Within PBE+D3(BJ)+U, tetragonal HgZnSiSe2S2 (P-4, #81) (SL with (m, n) = (2, 2)) is found to have an electron effective mass m* of 0.19 m_0. trigonal FeNiSeTe (P3m1, #156) (SL with (m, n) = (1, 1)) was studied in r2SCAN (remark: doubtful: it includes the strain energy of another functional's geometry), where its formation energy from the elements equals -0.09 eV/atom. Within LDA, trigonal HfCrN2 (P-3m1, #164) is found to have an average DOS within approximately ±0.4 eV of the Fermi level of 0.459 states/eV per atom, a spin polarization ratio near the Fermi energy of 31.81 % and a largest atomic spin magnetic moment of 2.142 μ_B. MgCdZn2O4 (P3m1) (2 + 2 superlattice) was studied in PBEsol, where its volume per atom equals 12.9 A^3/atom.